Calculated properties

A neutral missing Y atom in orthorhombic Zn4Ag4Y3 (Immm, orthorhombic) (Y-rich limit) was studied in r²SCAN, where its defect formation energy equals 2.77 eV.
Within r²SCAN, a neutral missing O atom in triclinic Ni9CuO10 (P-1, triclinic) is found to have a net magnetic moment of the vacancy supercell relative to the pristine supercell of 0.00 Bohr magnetons.